First-principles data

When FrRb2Ag3Bi2 [R-3m, #166] is calculated with MS2, the mh* (harmonic average over directions) is 0.518 m₀.

We ran TASK on SrCuBr4 [I4/mcm, #140] and found that its maximum atom-resolved spin moment is 0.497 Bohr magnetons.

When ordered In0.5Ga0.5Bi [Pmm2, #25] is calculated with PBEsol, the softest optical mode frequency at q = 0 (negative if unstable) is 13.81 1/cm.

When BaPtIn5 [P4/mmm, #123] is calculated with SG4, the calculated E_gap is 0.00 eV.

When BaLi2AgZn [I4mm, #107] is calculated with r2SCAN, the cell volume per atom is 25.2 Å³ per atom.

We ran BEEF-vdW on Mn2Ni3Cu [P4/mmm, #123] (cell parameters taken from Mn2Pd3Cu) and found that its magnetization M is 0.00 μ_B/atom.

We ran PBEsol on ordered Mg0.2Cd0.4Hg0.4Se [I-4m2, #119] (ε_[110] = -2.4%, uniaxial) and found that its softest optical mode frequency at q = 0 (negative if unstable) is 19.06 1/cm.

We ran HSE06 on ScAlCO [P6_3mc, #186] (ε_[1-100] = -0.8%, uniaxial) and found that its calculated minimum direct energy gap is 3.453 eV.